First-principles data

Q: What does LDA give for an ordered W₀.₂₅Mo₀.₇₅(110) slab in Fm3̄m?
A: The surface formation energy is 3.3 J/m2.